First-principles data

According to r2SCAN, BaSnGe3O9 (P-6c2) has a mean Bader basin volume (Ba) of 27.2 Å³, a mean Bader basin volume (Sn) of 9.6 Å³, a mean Bader basin volume (Ge) of 8.0 Å³ and a mean Bader basin volume (O) of 16.4 Å³. At the r2SCAN level, Ca2Cu3Ga4Al (P-4m2) shows an absorption of a small sphere in water (400 to 700 nm) of 24 μm²/μm³ and an absorption of a small sphere in water (700 to 1350 nm) of 4.7 μm²/μm³.